Computed values

r2SCAN run on KMgCuS2 (P2/c), neutral Mg vacancy, 40-atom cell finished: largest spin moment on one atom = 0.297 μB
DD-r2SCANH run on BaNiO₃ (barium nickelate) (P6₃mc) finished: calculated widest gap near the Fermi level = 3.550 eV, calculated gap between filled and empty levels = 3.550 eV
r2SCAN run on yttrium vanadium oxide (Y₂VO₅) (C2/c), S_O defect (site 2 of 5), 1-in-20 replacement finished: net spin moment of the cell = 4 μB, largest spin moment on one atom = 0.751 μB
HSE06 run on cadmium mercury zinc sulfide (Cd₂HgZnS₄) (I-42m) finished: formation energy = -0.65 eV/atom
r2SCAN run on intermetallic Sc₄CoPd₂Zn (R-3m), Oᵢ⁰ defect, 32-site supercell, all Δμ = 0 relative to the elemental phases finished: formation energy = -3.79 eV
r2SCAN+rVV10 run on BiAsSe₃ (R3m), Si_As defect, 1-in-7 replacement (remark: doubtful: the cells may differ in a second way, such as a distortion that only some of them made, so their differences needn't come from the stated change) finished: lattice constant a = 4.035 Å, lattice constant c = 28.85 Å, mean distance from the doped site to its 6 nearest neighbours = 2.732 Å, change in volume per atom = 4.556 %
r2SCAN run on intermetallic TaAl₇ (Fm-3m), V_Al⁰ defect (next to 12 Al), 64-atom host supercell finished: mean outward shift of the defect site's first shell of neighbours = 0.012 Å, largest shift of a host atom = 0.079 Å
vdW-DF-C09 run on platinum tantalum niobium telluride (PtTaNbTe₆) (Cm) finished: formation energy = -0.28 eV/atom
HSE06 run on ZrSn₃S₄Se₄ (C2/m), Te_S defect (next to 2 Sn and 1 Zr), 1-in-8 replacement finished: calculated widest gap near the Fermi level = 0.524 eV, calculated gap between filled and empty levels = 0.524 eV
WC run on BaRuSbO₆ (P312), Cuᵢ⁰ defect, 27-atom host supercell finished: net spin moment of the cell = 8 μB, largest spin moment on one atom = 1.543 μB
PBEsol+D3(BJ) run on In₃Ga₂₁Te₁₀Br₂S₁₂ (P3), widely separated impurity pair (remark: doubtful: it includes the strain energy of another functional's geometry) finished: interaction energy of the pair (negative for attraction) = 0.066 eV
PBEsol run on intermetallic AgCuIn₄ (P4/mmm) finished: volume = 21.9 Å³/atom
HISS run on ordered Zr₀.₃₇₅Ti₀.₆₂₅N (F222) finished: density of states within about 0.4 eV of the Fermi level = 0.324 states/eV per atom
PBEsol run on intermetallic Ti₅NbCo₆ (Immm) finished: lowest optical phonon at the zone centre (negative if imaginary) = 78.13 cm⁻¹
HSE06 run on intermetallic PdAu₃In (Cmcm), (110) facet, 8.0-Å-thick slab finished: work function = 4.67 eV
LDA run on TiSiGe (Fdd2) finished: density of states within about 0.2 eV of the Fermi level = 0.378 states/eV per atom
LAK run on hafnium tantalum carbide (HfTa₃C₄) (Cmmm), V_Ta⁰ defect (site 2 of 2), 32-site supercell, all Δμ = 0 relative to the elemental phases (remark: doubtful: it includes the strain energy of another functional's geometry) finished: formation energy = 4.44 eV
HSE06 run on barium hafnium zirconium oxide (Ba₆HfZr₃O₁₄) (Amm2) (remark: doubtful: it includes the strain energy of another functional's geometry) finished: energy of mixing from Ba3Hf2O7 and Ba3Zr2O7 in the I4/mmm structure = 0.113 meV/atom
r2SCAN run on intermetallic Mg₂In₉Bi (P4/mmm), Ca_Mg defect, 1-in-4 replacement (remark: doubtful: the k-mesh, or the interpolation on it, may be too coarse) finished: lattice constant a = 4.783 Å, lattice constant c = 13.70 Å, mean distance from the doped site to its 12 nearest neighbours = 3.360 Å
r2SCAN run on Zr₂C (dizirconium carbide) (R-3m) finished: formation energy = -0.76 eV/atom
WC run on ordered Sn₀.₂₅Si₀.₇₅ (Pm), Bi_Sn defect (site 3 of 3), 1-in-6 replacement finished: density of states within about 0.4 eV of the Fermi level = 0.202 states/eV per atom
SevenNet-l3i5 (machine-learned potential) run on Pd3Pb2Te2 (Pmmn), neutral B interstitial, 28-atom cell, from the pure elements finished: formation energy = 1.01 eV
r2SCAN run on HfIrRhSn (I-4m2) finished: lattice constant a = 4.227 Å, lattice constant c = 7.515 Å
PET-OMat-S (machine-learned potential) run on NaCl-type strontium sulfide, (001) facet, 14.9-Å-thick slab finished: surface energy = 0.38 J/m2